Simulation summary

At the ωB97M-V without VV10//ωB97X-D3(BJ) level, gaseous Co(CO)(NO)(thf) (name: carbonyl(nitrosyl)(tetrahydrofuran)cobalt) (remark: spin-contaminated) shows a dipole moment of 7.97 D.
At the HSE06 level, Ga on Zn's site next to W on In's site in InGaZnO4 in P2/m (with its cations ordered, on the In site with 6 O neighbours at a mean 2.19 Å, net spin 1 μB at charge +3 and 2 μB at charge +2) (remark: the pair isn't bound at some charges; such energies were too low in their lab check) shows a vertical photoionization energy (electron release from charge +2) of 1.65 eV and a vertical emission energy if radiative (hole capture at charge +2) of 1.37 eV.
At the ωB97M-V//ωB97X-D3(BJ) level, the gas-phase abstraction Ir(EtCp)(CO)2 + O → Ir(cyclo[C(CHCH3)CHCHCHCH])(CO)2 + OH (remark: this method missed its lab check on transition metals' reaction enthalpies) shows a reaction enthalpy at 298 K of -57.1 kJ/mol, a Gibbs energy of reaction at 100 °C and 1 bar of -71.4 kJ/mol, a Gibbs energy of reaction at 200 °C and 1 bar of -75.3 kJ/mol, a Gibbs energy of reaction at 300 °C and 1 bar of -79.4 kJ/mol and a Gibbs energy of reaction at 400 °C and 1 bar of -83.4 kJ/mol.
At the HSE06 ΔSCF on r2SCAN+rVV10 geometries level, a Cl atom (bonded to Ti, and to Hf of the surface) of intact adsorbed TiCl4 on clean monoclinic HfO₂(001) surface (coverage 0.95 per nm²) (remark: not checked against measurements; the surface is metastable, as it has a lower form; at best metastable, as a reacted form is lower) shows a core-level Cl 2p3/2 binding-energy shift (relative to Cl bonded to Ti in gaseous TiCl4) of -1.09 eV.